First-principles data

We ran vdW-DF-cx on monoclinic Ag$_{2}$CdSiSe$_{2}$Te$_{2}$ [Pm, No. 6] (remark: doubtful: it includes the strain energy of another functional's geometry) and found that its energy relative to the Fmm2 order is -3.708 meV/atom.